First-principles data

Calculations on orthorhombic TaZr2Ge6 (space group C222) with r2SCAN+SOC (remark: doubtful: it includes the strain energy of another functional's geometry) yield an energy of formation of -0.42 eV per atom.

Calculations on tetragonal GaPtLaN (space group P4/nmm) with SCAN (remark: doubtful: it includes the strain energy of another functional's geometry) yield an energy of formation of -1.23 eV per atom.

Calculations on Sc6Cu2Ga3Sn (space group I4mm) with r2SCAN yield an energy of formation of -0.52 eV per atom.

With PBEsol, we obtain for HfPd2 (space group I4/mmm) an energy of formation of -0.82 eV per atom.

With HSE06, we obtain for PdCu2Zn2 (space group R-3m) an energy of formation of -0.31 eV per atom.

Calculations on triclinic CdSrGe2As4 (space group P1) with LDA (remark: doubtful: it includes the strain energy of another functional's geometry) yield an energy of formation of -0.26 eV per atom.

Calculations on rhombohedral B5N2P2Sb (space group R3m) with PBEsol yield an energy of formation of 0.11 eV per atom.

Calculations on orthorhombic BeMg2S2Te (space group Cmc21) with r2SCAN yield an energy of formation of -1.24 eV per atom.

With TM, we obtain for cubic Ir2CrGe (space group Fm-3m) an energy of formation of -0.12 eV per atom.

Calculations on monoclinic C10H4Cl2N4Se4 (space group P21/c) with LDA (remark: doubtful: it includes the strain energy of another functional's geometry) yield an energy of formation of 0.10 eV per atom.

With r2SCAN, we obtain for monoclinic Mg2PbSeTe2 (space group Cm) an energy of formation of -0.90 eV per atom.

With r2SCAN, we obtain for monoclinic AlSc4SeS2 (space group P2/m) an energy of formation of -1.56 eV per atom.

Calculations on tetragonal BiY4S3 (space group I4/mmm) with PBEsol yield an energy of formation of -1.72 eV per atom.

Calculations on rhombohedral Ir2Sc4Li (space group R-3m) with rVV10 (remark: doubtful: it includes the strain energy of another functional's geometry) yield an energy of formation of -0.69 eV per atom.

Calculations on trigonal Al2Fe7 (space group P-3m1) with WC (remark: doubtful: it includes the strain energy of another functional's geometry) yield an energy of formation of -0.18 eV per atom.

Calculations on hexagonal CrNbP (space group P-62m) with MACE-MPA-0 (machine-learned potential) yield an energy of formation of -0.75 eV per atom.